First-principles data

r²SCAN+rVV10 run on monoclinic (P21/c) Hf0.5Zr0.5O2 with Ca on 3.12% of the cation sites, compensating vacancies on 1.56% of the O sites and uncompensated vacancies on 3.12% of the O sites, stress-free, one quasi-random Zr16Hf15CaO61 cell finished: effective coordination number of oxygen = 3.4, d_mean(O), bond length = 2.133 Å
r²SCAN+rVV10 run on HfO2:Ga,P (9.38 and 9.38 cat%, respectively) in the monoclinic P21/c phase, stress-free, one quasi-random Hf26Ga3P3O64 cell finished: effective coordination number of oxygen = 2.8, d_mean(O), bond length = 1.988 Å